With r2SCAN, we obtain for K2SiF6 [P-3m1] a density of 3.06 g/cc, an energy relative to competing phases of -77 meV per atom and an E_coh of 4.71 eV per atom. Experimentally, K2SiF6 (hieratite, Fm-3m) has a density of 2.665 g/cm³. Calculations on NaIrP2O7 [P-31c] with r2SCAN yield an E_f of -1.94 eV per atom.